Computed values

An In atom (with a share of the trapped electrons; neighbours O at 2.06, 2.11 and 2.13 Å; nearest metal In at 2.86 Å; 5.0 Å from the defect) at interstitial H (charge -1; as a hydroxyl; nearest metals Zn at 2.4 Å, In at 2.6 Å, In at 3.0 Å, Ga at 3.2 Å and Ga at 3.2 Å) in low-density amorphous structure of InGaZnO<sub>4</sub> at 5.24 grams per cubic centimetre was studied in LAK ΔSCF on r2SCAN geometries (remark: not checked against measurements; a learned potential made the glass; metals trap two of the electrons, and in HSE06 such forms are almost never as stable as charge +1; includes a lasting rearrangement of the glass; without the cell's charged background, about 0.2 eV higher per unit of positive charge), where its ΔE<sub>B</sub>(In 3d) with respect to the pristine-film In average equals -0.07 eV. Within LAK on r2SCAN geometries, an O atom (of a hydroxyl; neighbours Zn at 1.97 Å (which has 4 O), In at 2.11 Å (5 O); H at 0.967 Å; 0.97 Å from the defect) at interstitial H (charge +1; as a hydroxyl; nearest metals Zn at 2.5 Å, In at 2.6 Å, Ga at 2.6 Å, In at 3.3 Å and Ga at 3.4 Å) in a-In–Ga–Zn–O with cation ratio In:Ga:Zn = 4:2:3 (remark: such values missed their lab check; a learned potential made the glass; includes a lasting rearrangement of the glass) is found to have a ¹⁷O C_Q of -6.36 MHz and an EFG asymmetry parameter η of 0.58. Within ωB97M-V//ωB97X-D3(BJ), gaseous TaCl5(CO) (name: carbonylpentachlorotantalum) is found to have a chlorine 3p content of the orbital vacated by vertical electron removal of 100 % and a r<sub>rms</sub> of the orbital vacated on vertical ionisation of 2.5 Å. Within rev-vdW-DF2 on r2SCAN+rVV10 geometries, one N2 molecule in amorphous HfSiO4 (at one cell's lowest site, centred 3.1 Å from the nearest atom of the undisturbed glass, closest contact N to Hf 2.71 Å) (remark: not checked against measurements; a learned potential made the glass; bonds of the glass change) is found to have an energy of solution from the gas phase (negative if energetically favourable) of -0.39 eV. NH<sub>2</sub>CH<sub>2</sub>CH<sub>2</sub>NH<sub>2</sub> dissociation into NH<sub>2</sub>CH<sub>2</sub>CH<sub>2</sub>NH and H on NiAl(110) was studied in non-spin-polarized r2SCAN+rVV10//rev-vdW-DF2 (remark: the same calculation in rev-vdW-DF2 missed its lab check; these minima needn't be the lowest), where its activation barrier of the forward step, referenced to the local minimum just before the saddle point equals 0.793 eV and its reverse barrier from the local minimum just after the transition state equals 1.067 eV. W on the Si site at the (110) twin boundary in MnP-type NiSi (2.94 solute atoms/nm²) was studied in PBEsol + Landauer transport (remark: the same calculation in r2SCAN missed its lab check on pure metals' clean boundaries; may not be converged), where its change in specific resistance relative to the clean grain boundary equals 0.73 fΩ m², its resistance-area product equals 1.88 fΩ m², its average electron reflection coefficient equals 53.7 % and its Landauer conductance per unit area equals 0.2856 ×10¹⁵ S/m². the aqueous conversion of [Sn(C2H3O2)(OH)3(H2O)2] (distorted octahedral, singlet, ligand bound by 1 carboxyl O) to [Sn(C2H3O2)(OH)3(H2O)] (octahedral, singlet, ligand bound by 2 carboxyl O) (balanced by liquid water; ligand, in any protonation state: acetate) was studied in LC-ωPBE-D3(BJ)/SMD//B3LYP-D4 with no outer waters (remark: not checked against measurements), where its standard Gibbs energy difference (products − reactants) at 25 °C equals -12.9 kJ mol⁻¹. *C<sub>2</sub>H<sub>2</sub> → *CHC + *H on CoSi<sub>2</sub>(111) (Si-terminated) was studied in optB88-vdW//rev-vdW-DF2 (remark: the same calculation in rev-vdW-DF2 missed its lab check), where its activation barrier relative to the adsorbed reactant equals 1.74 eV and its apparent activation energy relative to the gas-phase reactant equals -0.66 eV. The recoil ejection of SiF3 from the surface of Si(111) surface capped with one H per outermost atom and then modified by adding HF at an areal density of 5.2 nm⁻² (SiF<sub>3</sub> group with 1 Si–Si back-bond and its Si at 1.13 Å below the outermost atom, launched as a whole along the outward normal, 1.15 nm² surface cell, T = 0 K) was studied in DFT-r2SCAN (remark: Bader's method divides the host's own bonds unreliably), where its q<sub>Bader</sub> of the kicked Si (before the kick) equals 2.08 e and its mean partial charge from Bader analysis on the silicon attached to it before momentum transfer equals 1.58 e. planar-constrained hexagonal h-GaN with 25% of the cations replaced by Sc (wz (0001) in-plane lattice, ε<sub>∥</sub> = +3%, 1 SQS, Ga<sub>36</sub>Sc<sub>12</sub>N<sub>48</sub>) was studied in DFT (LDA) (remark: not checked against measurements), where its a equals 3.336 Å and its c equals 4.614 Å. An In atom (neighbours O at 2.05, 2.06, 2.07 and 2.10 Å; nearest metal Ga at 3.16 Å; 2.16 Å from the defect) at an O vacancy (charge +1; the missing O was bonded to 2 In and 2 Zn; nearest metals In at 2.0 Å, Zn at 2.1 Å, In at 2.2 Å, Zn at 2.6 Å and Ga at 3.6 Å) in a-In–Ga–Zn–O with cation ratio In:Ga:Zn = 5:1:6 was studied in DFT-r2SCAN (remark: not checked against measurements; a learned potential made the glass; this method's Ga and In couplings were 30 to 70% too small in two measured radicals; the isotropic part lacks core polarization; this form is never the stable one in HSE06), where its ¹¹⁵In isotropic hyperfine coupling constant equals 271 MHz, its principal hyperfine parameter A<sub>ii</sub> of ¹¹⁵In (smallest in magnitude) equals 262 MHz, its intermediate-magnitude principal value of the ¹¹⁵In hyperfine tensor equals 263 MHz and its ¹¹⁵In HFCC (largest-magnitude principal component) equals 289 MHz. antipolar o-HfO<sub>2</sub> (Pbca) with 6.25% Cd cation substitution compensated by 3.12% vacancies on the O sublattice (no applied stress, one SQS realization with cell contents Hf<sub>30</sub>Cd<sub>2</sub>O<sub>62</sub>) was studied in HSE06 on r2SCAN+rVV10 geometries (remark: not checked against measurements), where its shift of the highest occupied level from its position in the polar Pca2_1 phase, using anion alignment equals -0.13 eV and its conduction band edge relative to that of the polar Pca21 phase, with levels aligned at the anions equals -0.01 eV. gaseous Bi(SH)2 (name: bis(sulfanyl)bismuth) was studied in CCSD(T)//ωB97X-D3(BJ) (remark: not checked against measurements), where its vertical IP equals 7.57 eV, its adiabatic ionisation energy equals 7.28 eV, its vertical EA equals 1.66 eV, its EA (adiabatic) equals 2.02 eV and its anion vertical detachment energy equals 2.11 eV. The band of the Si-O stretch of OH bonded to Si (mixed with the motion of the slab's own bonds; 3 modes per cell) at the reacting site before the step O-H* + SiH3(NiPr2) → O-SiH3* + HNiPr2 on amorphous SiO<sub>2</sub> surface model (OH coverage = 4.1 nm⁻²) (supercell cross-section 1.5 nm²) was studied in r2SCAN+rVV10 (remark: not checked against measurements; one small patch, and a learned potential made the glass), where its per-cell infrared absorption intensity for light polarized normal to the surface equals 190 km/mol. Within rev-vdW-DF2, CH<sub>2</sub>CHCHC* → CHCHCHC* + H* on Ir(111) (remark: this method missed its lab check) is found to have an activation barrier relative to the adsorbed reactant of 0.49 eV. the gas-phase reaction La(OtBu)3 → La(OH)(OtBu)2 + Me2C=CH2 was studied in PBE0-D3(BJ), where its magnitude of the imaginary frequency at the transition state equals 1237 cm-1, its R<sub>TS</sub>(C-H) for bond breaking equals 1.622 Å, its R<sub>TS</sub>(O-C) for bond breaking equals 1.632 Å and its forming O-H bond length in the transition state equals 1.096 Å.